Calculated properties

a Si vacancy with added 2 H near the interface of SiO2 on Si(001) (model 3) (3.4 Å into the Si from interface 1) was studied in DFT (r2SCAN) (remark: one site in one model; one charge is only metastable; the same calculation in HSE06 missed its lab check), where its energy of the -1/-2 charge transition level above the valence-band maximum of silicon equals 1.03 eV.